Computed values

We ran HSE06 on Mg2SbN in R-3m and found that its density of states within about 0.2 eV of the Fermi level is 0.091 states/eV per atom.
When In2Au3P5 in R3m is calculated with r²SCAN (remark: without LO-TO splitting), the top optical phonon is 311 cm-1.
We ran r2SCAN+rVV10+SOC on HfZrSnS6 in Cm and found that its mean electron mass is 0.58 m_e.
We ran PET-OMat-S (machine-learned potential) on Ru3Al5 in P-6m2 and found that its bulk modulus is 146 GPa.
We ran HSE06+D3(BJ) on TaPdTe3S in P3m1 and found that its volume is 22.2 Å³/atom.
We ran HSE06 on CoRuAu2 in I-4m2 (lattice parameters set to RuRhAu2 values) and found that its density of states within about 0.2 eV of the Fermi level is 0.387 states/eV per atom, its spin polarisation near the Fermi level is -50.18 % and its largest spin moment on one atom is 2.286 μB.
When SnSi2Ge3 in P3m1 (biaxial ε_∥ = -0.5%, (0001) plane) is calculated with AM05, the theoretical band gap is 0.00 eV.
We ran PBEsol on HfPt2Au in I4/mmm (biaxial ε_∥ = -1%, (001) plane) and found that its theoretical band gap is 0.00 eV.
When YCu2Ag2Zn2 in Imm2 is calculated with PET-OMat-S (machine-learned potential), the transverse speed of sound in a polycrystal is 1.772 km/s and the elastic Debye temperature is 232.7 K.
We ran LDA on CdHg3TeSe3 in Cm and found that its energy of formation is -0.26 eV/atom.
We ran PBEsol on Sn2Pb2CGe3 in Pmm2 and found that its energy of formation is 0.53 eV/atom.
When BaAu2SiTe3Se in P1 (-0.8% uniaxial strain along [100]) is calculated with GW (G0W0@HSE06), the theoretical smallest direct gap is 1.596 eV.